DFT results

A substitutional Pd dopant in cubic carbon (space group #227) was studied in r²SCAN (remark: this charge state isn't settled), where its distance from the Pd atom to its nearest neighbour, C (charge 0) equals 1.82 Å, its displacement of the Pd atom from the lattice site (charge 0) equals 0.23 Å, its distance from the Pd atom to its nearest neighbour, C (charge -1) equals 1.87 Å and its displacement of the Pd atom from the lattice site (charge -1) equals 0.00 Å.